Simulation summary

gas-phase reaction Nb(SiH3)F4 → NbF4 + SiH3 / a collision-limit estimate on r2SCAN-D4//PBE0-D3(BJ) (remark: not checked against measurements) / upper-limit estimate of log10(k_∞ / s⁻¹) at T = 200 °C: -1.9 / upper-limit estimate of log10(k_∞ / s⁻¹) at T = 300 °C: 1.4 / upper-limit estimate of log10(k_∞ / s⁻¹) at T = 400 °C: 3.8